Computed values

[DFT-r2SCAN] orthorhombic KGdC2O6 (space group Pmc2_1, No. 26): ρ = 4.16 g/cm3, signed distance to the hull of all other phases (positive above) = 25 meV/atom, cohesive energy = 5.98 eV/atom
[HSE06, as a correction to r2SCAN] monoclinic thorium titanate (ThTi2O6) (space group C2/c, No. 15), (110) facet (remark: about 1.1 eV less on a face of like energy): EA (HSE06) = 3.71 eV, IP (HSE06, most stable facet) = 8.68 eV